Computed values

According to ωB97X-D3(BJ), gaseous Mg(NHMe)2⁻ (doublet, anion of: bis(methylamido)magnesium) has a Mg-N distance (center to ligand) of 1.961 Å and a N-Mg-N angle of 123 degrees.